{"formula": "PbZrO3", "sg": "I4/m", "xc": "GGA-PBE", "theoretical Eg (direct) [eV]": 2.444}
{"formula": "Nb2O5", "sg": "I4/mmm", "xc": "GGA-PBEsol", "theoretical Eg (direct) [eV]": 0.988, "observed": "Nb2O5 (orthorhombic, Pbam): band gap 3.5 eV"}